Computed values

C substituting for N in willemite-II Si3N4 (I-43d) (12.5% C) was studied in DFT (LDA) (remark: doubtful), where its total spin magnetic moment of the cell equals 0.200 Bohr magnetons and its largest atomic spin magnetic moment equals 0.153 Bohr magnetons.